[rev-vdW-DF2] O₃ on CH₂CHCH₂-precovered Rh(111) (3.0 CH₂CHCH₂/nm²), 1.01 nm² of surface per periodic cell (remark: includes a transfer of charge that depends on the cell, and is probably overstated; an adsorbed state may be short-lived; only a state on top of the layer, and a chemisorbed one may have been missed; it may split as it lands): longest oxygen-oxygen bond length in the adsorbate = 1.34 Å